Simulation summary

gaseous CF3NF2, name: pentafluoromethylamine | ωB97M-V//ωB97X-D3(BJ) | N 2p character of the excess-electron orbital in the highly stretched anion 50 % | F 2p character of the excess-electron orbital in the highly stretched anion 45 % | root-mean-square radius of the extra electron's orbital in the much stretched anion 1.4 Å